Calculated properties

[HSE06] Ge2Si (space group #8): calculated largest Eg near the Fermi energy = 0.807 eV, calculated energy separation between the highest filled and lowest empty states = 0.807 eV
[SevenNet-0 (machine-learned potential)] MgHfZn2 (space group #225), cadmium substitutional on magnesium, 1 in 8: substitution energy = 0.3 eV
[MACE-MPA-0 (machine-learned potential)] Ba4Se3Te (space group Pmmm): bulk modulus B0 = 36 GPa
[LDA] IrIn3 (space group #63): density of electronic states g(E) within roughly 0.4 eV on either side of the Fermi level = 0.395 states/eV per atom
[PBEsol] Sr4Mg3 (space group #139), (110) surface, 8.6 Å film: surface energy = 0.5 J/m2
[PET-OMat-S (machine-learned potential)] Fe2Co (space group #187), (11-20) surface, 3.6 Å film: surface energy = 2.4 J/m2
[HSE06] CaIrO3-type MgSiO3: calculated VBM–CBM gap = 7.1 eV [measured: MgSiO3 (enstatite, Pbca): band gap 8.8 eV (300 K, normal-incidence specular reflectance)]
[r2SCAN] CsRbMg2Bi2 (space group P4mm), Li substituting for Mg, 1 in 8: lattice constant a = 4.996 Å, c = 9.014 Å, average distance from the dopant site to its 4 nearest neighbors = 3.022 Å, ΔV/V (per-atom volumes) = -0.153 %
[PBEsol] MgCrO4 (space group #12), neutral magnesium vacancy (site 2 of 2), 24-atom cell (remark: doubtful): calculated largest Eg near the Fermi energy = 1.903 eV
[PBEsol] ordered W0.5Mo1.5CuAl5 (space group #65), neutral copper on the molybdenum site (next to 12 Al), 32-atom cell, from the pure elements: formation energy E_f = 1.4 eV
[r2SCAN] TaNbNi (space group #70), (010) surface, 8.4 Å film: electron work function = 4.3 eV
[PBEsol] K3B6O10Cl (space group R3m), neutral B vacancy (3-fold site), 60-atom cell: net μ_spin per cell = 1 μ_B, maximum site-projected spin moment = 0.532 μ_B
[HSE06] AuTlBr4 (space group C2/m), sheet, 4 layers: calculated VBM–CBM gap = 1.5 eV
[PBEsol] TiAg2Al, (110)-oriented slab, about 8 Å thick, with W for the outermost Ti: average nearest-neighbour interatomic distance = 2.656 Å, height difference Δz between the highest and lowest atoms = 6.684 Å, substituent–host NN distance in the slab = 2.662 Å
[PBEsol] PdAu5In2 (space group Pbam): density of electronic states g(E) within roughly 0.4 eV on either side of the Fermi level = 0.374 states/eV per atom
[r2SCAN] CoVO4 (space group Cmcm), (100) surface, 8.1 Å film (remark: doubtful): maximum site-projected spin moment = 0.584 μ_B
[HISS] KScS2 (space group #166), (11-20) surface, 7.6 Å film: ionization potential (IP) = 5.7 eV
[HSE06] Sr2AuAl (space group #160), (11-20) surface, 9.0 Å film: density of electronic states g(E) within roughly 0.2 eV on either side of the Fermi level = 0.726 states/eV per atom
[PET-OMat-S (machine-learned potential)] La3NPBi (space group #11) (remark: without LO-TO splitting): highest-frequency Γ mode without LO–TO splitting = 514 cm-1
[PET-OMat-S (machine-learned potential)] NiCu5Al2 (space group #123), neutral aluminum vacancy (next to 8 Cu and 4 Ni), 32-atom cell, from the pure elements: formation energy E_f = 2.6 eV
[HSE06] Ga3NAsSb (space group Imm2), (010) surface, 9.8 Å film: density of electronic states g(E) within roughly 0.2 eV on either side of the Fermi level = 0.120 states/eV per atom
[r2SCAN] ordered InP0.4As0.2Sb0.4 (space group #44), (100) surface, 4.4 Å film: ionization potential (IP) = 5.3 eV
[r²SCAN+D3(BJ)] InGa4Al2As7 (space group #160), neutral aluminum on the arsenic site (site 5 of 7), 42-atom cell, from the pure elements (remark: doubtful: it includes the strain energy of another functional's geometry): formation energy E_f = 2.8 eV
[PBEsol] Ca4Ag3Ge (space group R-3m), Si substituting for Ge, 1 in 4: density of electronic states g(E) within roughly 0.4 eV on either side of the Fermi level = 0.436 states/eV per atom